Simulation summary

| Formula | Space group | System | Method | Remark | Result |
|---|---|---|---|---|---|
| the gas-phase dissociative ionization e⁻ + Ta(SiCl3)Cl4 → Ta(SiCl3)Cl3 + Cl⁺ + 2 e⁻ | - | - | B2GP-PLYP-D3(BJ)//ωB97X-D3(BJ) | not checked against measurements | thermodynamic threshold energy at 0 K 16.78 eV |
| gaseous P(CF3)2 | - | name: bis(trifluoromethyl)phosphorus | ωB97M-V//ωB97X-D3(BJ) | - | cation energy change on optimisation from the neutral molecule's geometry (cation isomerises) -2.14 eV; E(anion, optimized) − E(anion, neutral geometry) -0.25 eV |
| a-SiO2 with a surface OH coverage of 4.1 per nm² | - | reaction [CHO2]* + MoO2Cl2 → Cl* + [CHO2]MoO2Cl at a full inhibitor layer of HCOOH (bound by HCOOH + OH* → CHO2* + H2O; 4.1 per nm²), less one molecule per cell,, 1.45 nm² cell, gas at 10 Pa | transition-state theory on ωB97M-V//r²SCAN+rVV10 | not checked against measurements; one patch of a glass that a learned potential made; the slab has a lower form; with estimated vibrations | log10(net TOF / s⁻¹) at 250 °C, without competing reactions -6.9; log10(net TOF / s⁻¹) at 400 °C, without competing reactions -5.5; log10(net TOF / s⁻¹) at 550 °C, without competing reactions -4.7 |
| β-Ga2O3 (C2/m) with Br on 5.56% of the O sites (3.2×10²¹ cm⁻³) | - | periodic array of neutral dopants, site beside 3 Ga (1 of them tetrahedral), at the undoped r2SCAN lattice, no spin-orbit coupling | HSE06 on r²SCAN geometries | not checked against measurements; forms that distort the whole host were lower | ε_F − ε_c for the undoped host with a jellium background at matched electron concentration 2.039 eV |
| bilayer van der Waals heterostructure of ZrSe2 on GaSe in the antiparallel AbbA BaC configuration | - | sites lettered from the bottom, anions in capitals, strained to a common lattice | optB86b-vdW | not checked against measurements | out-of-plane potential difference (top minus bottom, in vacuum) -38.9 mV; interlayer shear frequency ω_S in the rigid-layer model 11.0 cm-1; interlayer breathing frequency ω_LB in the rigid-layer model 28.2 cm-1 |
| otherwise hydrogen-covered germanium (001)-(2×1) surface | - | reaction GeH4(g) → GeH3* + H* (dissociative adsorption; GeH3 goes to the Ge atom and H to the Sn atom) at the two atoms of one dimer (bare Ge and bare Sn), 2.56 nm² cell | RPBE//r²SCAN+rVV10 | not checked against measurements | binding energy before reaction (negative if bound) 0.21 eV; reaction energy ΔE, separated reactants → product, at the most favorable site found -0.89 eV |
| bare tetragonal W2N(001), of the β-Mo2N type | - | H2 adsorbed, 1.46 nm² cell | r²SCAN+rVV10 | the adsorbed molecule has a nearly broken bond; the slab has a lower form | shortest hydrogen–tungsten distance, from the molecule to the surface 1.84 angstrom; largest adsorption-induced H–H bond stretch in the molecule 24 %; q_Bader of the adsorbed molecule -0.23 e |
| (2×1) Si(100) with one chlorine atom chemisorbed on each atom of the surface dimers | - | etch step (*Si)2(*SiCl)SiCl + NH3(g) → (*Si)2(*SiCl)Si(NH2) + HCl(g) (NH3 replacing Cl), 1.18 nm² cell | r²SCAN+rVV10 | the saddle covers only a later part of the step | change in the slab's outward dipole per simulation cell on going from the unreacted surface to the saddle point -0.01 e Å; net charge on the reacting Si atom at the transition state from Hirshfeld population analysis 0.15 e; net charge on the reacting Cl atom at the transition state from Hirshfeld population analysis -0.21 e; net charge on the reacting N atom at the transition state from Hirshfeld population analysis -0.23 e; net charge on the reacting H atom at the transition state from Hirshfeld population analysis 0.04 e |
| the reaction SiH2F* → SiHF* + H* on Si-terminated tetragonal WSi2(112) | - | - | r²SCAN+rVV10//rev-vdW-DF2 | not checked against measurements; the surface itself rearranges | ΔE_rxn (species adsorbed separately) -0.51 eV |
| the gas-phase reaction Ta(iPr)F4 → TaF4 + iPr | - | - | PBE0-D3(BJ) | - | d(Ta-C) to the leaving ligand in the reactant 2.131 angstrom; total Wiberg-Mayer bond order to the leaving ligand 0.90; relaxed force constant of the bond that breaks 218 N/m; net charge on the dissociating ligand in the undissociated reactant from Bader analysis -0.30 e; electronic dissociation energy to frozen fragments 332 kJ mol⁻¹ |
| bare (010) surface of NiSi (space group Pnma, b < a and b < c) | - | Si atom (in H7NSi3; bonded to 2 H and N, and to Si and Ni of the surface) of reacted trisilylamine (split into H7NSi3 (on Ni and Si), H (on Si) and H (on Ni)), coverage 0.89 per nm² | r²SCAN ΔSCF on r²SCAN+rVV10 geometries | not checked against measurements; the thin slab distorts; the surface is metastable, as it has a lower form; other products may be lower | ΔBE(Si 2p3/2) vs. Si bonded to 3 H and N in SiH3(NSi2H6)(g) (adsorbate-free surface work function added) -1.77 eV; initial-state part of the Si 2p3/2 shift (relative to Si bonded to 3 H and N in gaseous SiH3(NSi2H6), after adding the adsorbate-free surface's work function) 1.34 eV; final-state (screening) part of the Si 2p3/2 shift (relative to Si bonded to 3 H and N in gaseous SiH3(NSi2H6), after adding the adsorbate-free surface's work function) -3.11 eV |
| gaseous germylene (GeH2) | - | Ge atom (bonded to 2 H), isolated molecule | r²SCAN ΔSCF on r²SCAN+rVV10 geometries | a 3p hole stands in for the 3d one | Ge 3d5/2 CEBE (vs. vacuum, calibrated to one measured line) 37.54 eV; XPS chemical shift of Ge 3d5/2 vs. Ge bonded to 4 H in GeH4(g) 0.69 eV; Ge 3d5/2 binding-energy shift excluding final-state relaxation, relative to Ge coordinated to 4 H in gaseous GeH4 0.31 eV; final-state effect on the Ge 3d5/2 core-electron binding energy shift from Ge bonded to 4 H in gaseous GeH4 0.38 eV |
| Nb | Im-3m | dissolved Si | RPBE on r²SCAN geometries | the same calculation in r2SCAN missed its lab check | equilibrium interstitial diffusion activation energy Q, measured from its lowest-energy site 2.79 eV |
| C_O in the TiN(001)/m-HfO2(010)/TiN(001) stack with 7.5 excess O per nm² | - | 1.0 Å from the electrode's outer plane at interface 1, at a site bonded to 1 Hf + 1 Ti, 9.4×10¹³ per cm² | LAK | one site in one model; the defect moves or rebonds away from this site; only its sign was checked against measurements | shift in electron barrier height (positive if the EWF increases) -0.13 eV |
| O-terminated TiN(111) with 1 ML O on the sites of the next N layer and H on 1/3 of the O atoms | - | reaction O-H* + MoO2Br2 → O-MoO2Br* + HBr, 0.93 nm² cell, gas at 10 Pa | transition-state theory on r²SCAN+rVV10 | this method missed its lab check on sticking probabilities; crowded by its periodic images; the adsorbed molecule is an ion; the path was followed in a higher electronic state | Arrhenius activation energy of the surface reaction starting from the adsorbed state at 250 °C 0.99 eV; log10 of the frequency factor for reaction of the adsorbed molecule in s⁻¹ at 250 °C 12.5; log10 of the surface reaction rate constant relative to the adsorbed state, k in s⁻¹, T = 250 °C 3.0 |
| BH3(OH2)(g) dissociating to BH3(g) and H2O(g) | - | - | B2GP-PLYP-D3(BJ)//ωB97X-D3(BJ) | not checked against measurements | ΔE_diss(0 K) 0.41 eV |